The (010) surface of CaSn2Se3 (C2/m) (19.0 Å film) was studied in hybrid DFT (HSE06), where its computed energy band gap equals 0.75 eV.
Within DFT (PBEsol), the (001) surface of strontium orthosilicate (Sr<sub>2</sub>SiO<sub>4</sub>) (Fddd, no. 70) (film thickness 16.1 Å) is found to have a computed energy band gap of 3.56 eV.